Simulation summary

| Formula | Space group | Theory | E_form [eV atom⁻¹] |
|---|---|---|---|
| InLiO | P4/mmm | r2SCAN | -1.23 |